First-principles data

rev-vdW-DF2 gives crystalline Os3(CO)10ClH (molecular crystal, sp. gr. P-1, Z(primitive) = 2) a mean distance between bonded osmium and carbon atoms of 1.921 Å, a mean distance between bonded osmium and chlorine atoms of 2.465 Å, a mean Os-Os bond length of 2.876 Å, a ⟨d(Os–Os)⟩ for bridged pairs of 2.866 Å, a smallest intermolecular Cl–C separation of 3.30 Å and a smallest intermolecular O–C separation of 3.09 Å. r²SCAN gives an O atom (bonded to 4 In; 3.99 Å from the defect) (the higher in shift of 2 such) at interstitial H (charge -1; as a hydroxyl; nearest metals In at 2.4 Å, In at 2.5 Å, In at 2.7 Å, In at 2.9 Å and In at 2.9 Å) in non-crystalline In2O3 (remark: not checked against measurements; a learned potential made the glass; it may ionize in a larger cell; metals trap two of the electrons, and in HSE06 such forms are almost never as stable as charge +1; includes a lasting rearrangement of the glass; without the cell's charged background, about 0.2 eV higher per unit of positive charge; with the core hole its sign may differ) an initial-state O 1s core-level binding energy shift relative to the O average in the defect-free film of 0.40 eV and an initial-state oxygen 1s core-electron binding energy minus that of the same atom without the defect of 0.32 eV. PBEsol ΔSCF on r2SCAN+rVV10 geometries predicts that a surface Ti atom (bonded to H and 5 N; 0.1 Å below the adsorbate-free surface's top heavy atom) beside reacted SiH3Cl (split into SiH3 (on N and Ti) and Cl (on Ti)) on bare (100) face of TiN (surface concentration Γ = 0.86 nm⁻²) (remark: its lab check passed, but had no case like this; other products may be lower) has a Ti 2p3/2 core-level shift with respect to the substrate line of -0.07 eV. rev-vdW-DF2 predicts that an ordered monolayer of the carboxylic acid C19H38O2 (R-COOH → RCOO* + ½ H2, R = octadecyl) on (111) face of bare palladium (1-molecule cell, 5.09 molecules/nm²) (remark: this kind of calculation missed its lab check; r2SCAN+rVV10's magnetism here may be an artefact; such changes were mostly too negative) has a work function shift ΔΦ on coating of -1.40 eV. RPBE predicts that Ti grain boundary diffusion along the Σ9 (221)[1-10] symmetric tilt boundary in fcc Rh (remark: the same calculation in r2SCAN missed its lab check) has a Q along [1-10] (formation + migration) of 2.05 eV, a Q along [11-4] (formation + migration) of 2.37 eV, a change in diffusion activation energy from bulk to boundary (direction of lowest activation energy) of -1.41 eV and a ΔQ + E_seg for the direction of lowest activation energy, with ΔQ = Qgb − Q_bulk of -1.57 eV. HSE06 ΔSCF on r2SCAN+rVV10 geometries gives a surface Ga atom (bonded to 3 O, and to C of the adsorbate; 0.1 Å above the adsorbate-free surface's top heavy atom) beside reacted AlMe2Cl (split into CH3AlCl (on Ga and O) and CH3 (on Ga)) on bare (010) β-Ga2O3 (surface concentration Γ = 0.73 nm⁻²) (remark: its lab check passed, but had no case like this; the surface is metastable, as it has a lower form; other products may be lower) a Ga 2p3/2 core-level shift with respect to the substrate line of -0.32 eV. r²SCAN gives a pair made of an interstitial O atom and Au at a substitutional site in diamond cubic elemental silicon [Fd-3m] (M_tot = 1 μ_B at q = 0, M_tot = 0 μ_B at q = -1) (remark: this method missed its lab check) an acceptor level (0/-) above Ev of 0.54 eV and an acceptor level (0/-) below Ec of 0.24 eV. RPBE//rev-vdW-DF2 gives SiH3N(CH3)2 adsorbed on Si-terminated MnP-type RhSi(011) (axes b < a < c) precovered with 3.8 N(CH3)2 per nm² (1.58 nm² cell) (remark: the same calculation in rev-vdW-DF2 missed its lab check on clean surfaces; an adsorbed state may be short-lived; it may split as it lands; it binds differently on the clean surface) a ΔE_ads relative to the clean surface (positive = weaker adsorption) of 1.22 eV. transition-state theory on rev-vdW-DF2//r2SCAN+rVV10 gives the etch step (*O)3Si(OCH3) + HF(g) → (*O)3SiF + CH3OH(g) (HF replacing OCH3) on α-cristobalite SiO2(101) with 4.9 OCH3 per nm² (1.63 nm² cell) (remark: r2SCAN+rVV10 missed its lab check on barriers) a log10 reaction rate (s⁻¹ per free site, from gas, 1 Torr, 25 °C) of -9.5, a log10 reaction rate (s⁻¹ per free site, from gas, 1 Torr, 250 °C) of -4.6, a log10 reaction rate (s⁻¹ per free site, from gas, 1 Torr, 600 °C) of -1.9, a log10(k/s⁻¹) for barrier crossing from the adsorbed state at 25 °C of -6.7, a log10(k/s⁻¹) for barrier crossing from the adsorbed state at 250 °C of 1.3 and a log10(k/s⁻¹) for barrier crossing from the adsorbed state at 600 °C of 5.5. HSE06 gives a pair made of Zr incorporated on the Hf sublattice and Lu incorporated on the Hf sublattice in m-hafnium(IV) oxide (charge 0, spin 1/2, about C1 symmetry, nucleus: O with 3 Hf at 2.04 to 2.20 Å, 2.69 Å from the atom with the most spin) a ¹⁷O Fermi contact term of -11.7 MHz, an anisotropic ¹⁷O hyperfine coupling constant b (A∥ = a + 2b) of -10.9 MHz, a ¹⁷O quadrupole coupling constant of -1.69 MHz, an electric field gradient asymmetry parameter of 0.86, a site spin magnetisation (Voronoi-cell integration) of 0.062 electrons and a spin-up minus spin-down s occupation in the atom's PAW sphere of 0.002 electrons. HSE06 on r2SCAN geometries predicts that a Zn atom (bonded to 4 O; 3.67 Å from the defect) at an O vacancy (charge +2; the missing O was bonded to 4 Zn; nearest metals Zn at 2.0 Å, Zn at 2.4 Å, Zn at 2.8 Å, Zn at 2.8 Å and Zn at 3.1 Å) in amorphous indium zinc oxide with an atomic In:Zn ratio of 1:2 (remark: such values missed their lab check; a learned potential made the glass; includes a lasting rearrangement of the glass) has a nuclear quadrupole coupling constant C_Q of ⁶⁷Zn of 21.5 MHz. RPBE//rev-vdW-DF2 predicts that SiH(CH3)3(ads) on F-precovered Mo(110) with an F areal density of 10.7 × 10^14 cm⁻² (cell cross-section 1.12 nm^2) (remark: the same calculation in rev-vdW-DF2 missed its lab check on clean surfaces; the layer rearranges into a higher form than its reference, and a lower one may exist; the layer has a lower arrangement that the search missed) has an adsorbate binding energy (negative = attractive) of -0.30 eV. HSE06 on r2SCAN+rVV10 geometries predicts that cubic rocksalt (B1) AlN with indium and yttrium substituting 12.5% and 12.5% of the cations, respectively (fully relaxed Al36In6Y6N48 supercell, one special quasi-random structure) (remark: this method missed its lab check) has a computed Eg (counting any defect levels) of 3.92 eV. harmonic transition-state theory on optB88-vdW//rev-vdW-DF2 gives SiH4(ads) → SiH3(ads) + H(ads) on Ti5Si3(0001) with mixed Si/Ti termination (remark: the same calculation in rev-vdW-DF2 missed its lab check on barriers; the program warned about an electronic state; it probably has a faster way to split) a log10 of the forward rate coefficient in s⁻¹ at 200 °C of 8.9, a log10 of the forward rate coefficient in s⁻¹ at 300 °C of 9.7, a log10 of the forward rate coefficient in s⁻¹ at 400 °C of 10.2, a common logarithm of the rate constant of the back reaction in s⁻¹ per site, at 300 °C and unit coverages of 0.5 and a base-10 logarithm of the reactive sticking coefficient at 300 °C of 0.0. r²SCAN predicts that Cu on Si's site in Si2CN4 [Aea2] has a dNN(Cu–N) at q = -1 of 1.89 Å, a Cu off-site displacement, q = -1 of 0.25 Å, a dNN(Cu–N) at q = -2 of 1.92 Å, a Cu off-site displacement, q = -2 of 0.27 Å, a dNN(Cu–N) at q = -3 of 1.91 Å and a Cu off-site displacement, q = -3 of 0.28 Å. r²SCAN gives boron on Si sites in the B20 CoSi(001) / N-terminated TiN(111) coincidence interface (most stable solute position, Γ = 1/1.15 atoms/nm², 6:15 interface supercell, twisted by 0°, TiN lattice strained 1.5% and -2.4%) (remark: an idealized interface, with no sites tried inside the TiN; r2SCAN probably overstates its magnetism; may not be fully relaxed; the host has moments that may be an artifact; the interface was relaxed in a higher electronic state) a smallest B-N spacing around the B solute of 1.38 Å, a Q_Bader(B solute) of 0.58 e and a Voronoi volume of the B solute of 10.5 Å3. optB88-vdW on rev-vdW-DF2 geometries predicts that an ordered monolayer of the amine C6H7N (R-NH2 → RNH2*, R = phenyl) on bare rutile GeO2(110) (remark: not checked against measurements; sensitive to the slab's thickness; a small difference, which magnifies errors; at one density or more, not every molecule is bonded to the surface) has a reaction energy per additional molecule as coverage goes from 2.80 to 3.74 nm⁻² (negative if favourable) of -0.9 eV and a reaction energy per additional molecule as coverage goes from 3.74 to 4.20 nm⁻² (negative if favourable) of -0.7 eV. LAK on r2SCAN geometries gives Tl-doped InGaZnO4 (R3m, 11.1% of Zn sites substituted, 1.4×10²¹ cm⁻³) (host crystal with unmixed Ga and Zn layers at its undoped r2SCAN lattice constants, regularly spaced neutral dopants, without spin-orbit effects) (remark: not checked against measurements) a Fermi level referenced to the CBM in the charged, jellium-compensated undoped cell with as many conduction electrons of 1.312 eV. r2SCAN on HSE06 geometries gives a pair made of N incorporated on the O sublattice and Ga incorporated on the Mg sublattice in rock-salt magnesium monoxide (charge +1, spin 1/2, about C2v symmetry, nucleus: O with 1 Ga at 2.06 Å and 5 Mg at 2.11 to 2.18 Å, 2.88 Å from the atom with the most spin, mean of 4 alike) (remark: in a test radical the isotropic part was over 25% off the all-electron value) a ¹⁷O Fermi contact term of -0.47 MHz and an anisotropic ¹⁷O hyperfine coupling constant b (A∥ = a + 2b) of -2.36 MHz. r2SCAN+rVV10 gives the reaction Zr(dmae)* + F* + Hdmae(g) → Zr(dmae)2* + HF(g) (dmae = 2-dimethylaminoethoxide) at the added Zr atom (originally bonded to 6 F) on β-ZrF4(100) with one added ZrF4 unit (1.54 nm² cell) (remark: not checked against measurements) an energy change on ligand uptake of -0.65 eV. transition-state theory with Eckart tunneling on ωB97M-V//ωB97X-D3(BJ) gives the gas-phase protolysis Nb(CH3)3Cl2 + HI → Nb(CH3)3ClI + HCl (remark: this method missed its lab check on rates) a log10 of the per-collision reaction probability at 100 °C in the high-pressure limit of -12.9, a log10 of the per-collision reaction probability at 200 °C in the high-pressure limit of -11.0, a log10 of the per-collision reaction probability at 300 °C in the high-pressure limit of -9.8 and a log10 of the per-collision reaction probability at 400 °C in the high-pressure limit of -8.8. r2SCAN+rVV10 gives a shorted MIM capacitor with a wurtzite Al0.67Sc0.33N(0001) dielectric and Pt(111) electrodes (t = 8 cation planes, chain-ordered alloy with zigzag chains of the less abundant cation, fcc Pt lattice-matched to the film by strain, abrupt single-domain model, 1 ML W replacing the outermost electrode plane at the top interface, P toward the top interface) (remark: not checked against measurements; an electrode reconstructed) a zero-field OOP polarization of the mid-film geometry (layered-hexagonal ref.) of 104.8 μC/cm2, an electric displacement at the centre of the film of 104.0 μC/cm2 and a perpendicular strain ε⊥ at the centre of the film, measured from bulk with the same in-plane lattice of -0.2 %. r²SCAN predicts that a vacancy on the O sublattice in theta-aluminum(III) oxide (on O bonded to 3 Al at 1.79 Å on average, magnetization 0 μB per cell at charge 0 and 1 μB per cell at charge -1) (remark: one charge would lose its carrier to a band) has a ΔQ (0/-1) of 1.45 amu^½ Å and a largest atom displacement on changing charge state, 0/-1 of 0.13 Å. r2SCAN-D4/SMD//B3LYP-D4 predicts that the aqueous oxidation of the Ge-Si bond of Ge(SiH3)(OH)F-SiH3 (a cluster model of SiGe) by HO2⁻ (3 further explicit waters, etchant at 1 mol/L, multistep oxidation) (remark: this method missed its lab check) has a Gibbs free energy of association of the separated reactants into the reactant complex at 25 °C of -8.2 kJ mol⁻¹, a G_rel of the first intermediate (uncleaved bond) at 25 °C, referenced to the free reactants of -15.7 kJ mol⁻¹, a relative Gibbs free energy of intermediate 2 at 25 °C (bond broken and not replaced, separated reactants = 0) of -22.7 kJ mol⁻¹, a Gibbs energy of the third transition state relative to the separated reactants (Ge-O forms, O-O breaks and H transfer, 25 °C) of -18.1 kJ/mol and a ΔG of the product complex vs. separated reactants (25 °C) of -481.9 kJ mol⁻¹.